Calculated properties

## Sc₂AlN₃ (C2/m)
MACE-MPA-0 (machine-learned potential) results
compression modulus: 222 GPa